Computed values

formula & system & functional & remark & common logarithm of the rate coefficient in s⁻¹ for crossing the barrier from the adsorbed state at 25 °C & common logarithm of the rate coefficient in s⁻¹ for crossing the barrier from the adsorbed state at 250 °C & common logarithm of the rate coefficient in s⁻¹ for crossing the barrier from the adsorbed state at 600 °C \\
\hline
SiO$_2$(101) (α-cristobalite, 4.9 Cl/nm²) & etch step (*O)2SiCl2 + HCl(g) + H2O(g) → (*O)SiCl3 + *OH + H2O(g) (HCl breaking the Si-O back bond, with H2O as the proton's relay; once the site has reacted with 1 HCl), simulation box with 1.63 nm² in-plane area & transition-state theory on HSE06-D3(BJ)//r²SCAN+rVV10 & r2SCAN+rVV10 missed its lab check on barriers & -18.0 & -6.3 & -0.1 \\